Compound & Theory & min. Ta-Ta interatomic distance, d$_{min}$ [Å] \\
\hline
Σ29 (423)[11-2] symmetric tilt grain boundary in bcc Ta & r2SCAN meta-GGA & 2.51 \\